Simulation summary

DFT (PBEsol) run on CuCaF6 (#148), -0.8% biaxial strain parallel to (0001) (remark: without LO-TO splitting) finished: highest zone-center phonon = 554 cm⁻¹
r2SCAN+rVV10 run on ordered NiTe0.25S0.75 (#6), +1.5% [100] uniaxial strain (remark: without LO-TO splitting) finished: highest zone-center phonon = 361 cm⁻¹